{"formula": "AsBrCaSr", "sg": "R3m, #160", "xc": "r2SCAN+rVV10", "average net Bader charge per Sr atom [e]": 1.45, "average net Bader charge per Ca atom [e]": 1.46, "average net Bader charge per As atom [e]": -2.02, "average net Bader charge per Br atom [e]": -0.89}
{"formula": "Fe9Si2Zn", "sg": "I4/mmm, #139", "xc": "r2SCAN", "average net Bader charge per Fe atom [e]": 0.05, "average net Bader charge per Zn atom [e]": -0.07, "average net Bader charge per Si atom [e]": -0.21}
{"formula": "C24H24N10O2Pd", "sg": "P-1, #2", "xc": "r2SCAN+rVV10", "average net Bader charge per Pd atom [e]": 0.83, "average net Bader charge per C atom [e]": 0.38, "average net Bader charge per O atom [e]": -1.27, "average net Bader charge per N atom [e]": -1.30, "average net Bader charge per H atom [e]": 0.23}
{"formula": "CuNpS3Sr", "sg": "Cmcm, #63", "xc": "r2SCAN", "average net Bader charge per Sr atom [e]": 1.56, "average net Bader charge per Cu atom [e]": 0.39, "average net Bader charge per Np atom [e]": 1.83, "average net Bader charge per S atom [e]": -1.26}
{"formula": "C18H12Fe2O7S", "sg": "P-1, #2", "xc": "r2SCAN+rVV10", "average net Bader charge per Fe atom [e]": 0.84, "average net Bader charge per H atom [e]": 0.07, "average net Bader charge per C atom [e]": 0.33, "average net Bader charge per O atom [e]": -1.19, "average net Bader charge per S atom [e]": -0.22}
{"formula": "C6H6NO6P", "sg": "P21", "xc": "r2SCAN+rVV10", "average net Bader charge per C atom [e]": 0.13, "average net Bader charge per H atom [e]": 0.31, "average net Bader charge per P atom [e]": 3.88, "average net Bader charge per O atom [e]": -1.14, "average net Bader charge per N atom [e]": 0.37}
{"formula": "BaCa3Rh", "sg": "P1", "xc": "r2SCAN", "average net Bader charge per Ba atom [e]": 0.79, "average net Bader charge per Ca atom [e]": 0.82, "average net Bader charge per Rh atom [e]": -3.27}
{"formula": "Bi2Rh3Se2", "sg": "C2/m, #12", "xc": "r2SCAN", "average net Bader charge per Rh atom [e]": -0.21, "average net Bader charge per Bi atom [e]": 0.68, "average net Bader charge per Se atom [e]": -0.36}
{"formula": "La2HfIr4Si3", "sg": "P-4m2", "xc": "r2SCAN", "average net Bader charge per La atom [e]": 1.58, "average net Bader charge per Hf atom [e]": 1.58, "average net Bader charge per Ir atom [e]": -1.60, "average net Bader charge per Si atom [e]": 0.55}
{"formula": "Ca2MnO6Pt", "sg": "C2/m, #12", "xc": "r2SCAN+U", "average net Bader charge per Ca atom [e]": 1.61, "average net Bader charge per Mn atom [e]": 2.00, "average net Bader charge per Pt atom [e]": 1.63, "average net Bader charge per O atom [e]": -1.14}
{"formula": "AtK3O", "sg": "Pm-3m, #221", "xc": "r2SCAN+rVV10", "average net Bader charge per K atom [e]": 0.78, "average net Bader charge per O atom [e]": -1.53, "average net Bader charge per At atom [e]": -0.80}
{"formula": "C4NbSc2U", "sg": "P2/m, #10", "xc": "r2SCAN", "average net Bader charge per U atom [e]": 1.98, "average net Bader charge per Sc atom [e]": 1.75, "average net Bader charge per Nb atom [e]": 1.89, "average net Bader charge per C atom [e]": -1.84}